First-principles data

r²SCAN gives AlIrMnHf (I-4m2, No. 119) an abs(m_spin) on Mn (SOC) of 3.75 μ_B.
r²SCAN gives AmNaRb2F6 (I4/m, No. 87) an abs(m_spin) on Am (SOC) of 5.16 μ_B and a total spin moment (SOC included) of 5.83 μB per formula unit.
r²SCAN+U gives weberite-type U2Ba2O7 an abs(m_spin) on U (SOC) of 0.82 μ_B.
r²SCAN gives HfGd2S5 (Pnma, No. 62) an abs(m_spin) on Gd (SOC) of 6.96 μ_B.
r²SCAN gives PtRh4Co (P4/mmm, No. 123) an abs(m_spin) on Co (SOC) of 2.21 μ_B and a total spin moment (SOC included) of 3.19 μB per formula unit.
r²SCAN predicts that IrMn3 (Pmmn, No. 59) has an abs(m_spin) on Mn (SOC) of 3.73 μ_B, an abs(m_spin) on Ir (SOC) of 0.19 μ_B and a total spin moment (SOC included) of 3.89 μB per formula unit.
r²SCAN+U predicts that Bi2FeGaO6 (P21/c) has an abs(m_spin) on Fe (SOC) of 4.00 μ_B.
r²SCAN gives Nb2TiTe4 (C2/m, No. 12) an abs(m_spin) on Ti (SOC) of 1.13 μ_B and a total spin moment (SOC included) of 1.41 μB per formula unit.
r²SCAN gives PtZn2K3O6 (C2/m, No. 12) an abs(m_spin) on Pt (SOC) of 0.20 μ_B and a total spin moment (SOC included) of 0.74 μB per formula unit.
r²SCAN gives CrMo5Ta6 (Immm, No. 71) an abs(m_spin) on Cr (SOC) of 2.42 μ_B.
r²SCAN+rVV10 gives ScCeTl2Te4 (P2/m, No. 10) an abs(m_spin) on Ce (SOC) of 1.04 μ_B.
r²SCAN predicts that Ir3FeSc4 (I4/mmm, No. 139) has an abs(m_spin) on Fe (SOC) of 2.40 μ_B.
r²SCAN gives PaCa3N4 (P2/c, No. 13) an abs(m_spin) on N (SOC) of 0.16 μ_B and a total spin moment (SOC included) of 0.88 μB per formula unit.
r²SCAN+U gives Nb2PuK3O9 (P-3m1, No. 164) an abs(m_spin) on Pu (SOC) of 2.53 μ_B.
r²SCAN predicts that FeHf6Si2 (P-62m, No. 189) has an abs(m_spin) on Fe (SOC) of 1.77 μ_B and a total spin moment (SOC included) of 2.18 μB per formula unit.
r²SCAN+rVV10 gives PbRhH2F8 (C2/m) an abs(m_spin) on Rh (SOC) of 0.56 μ_B.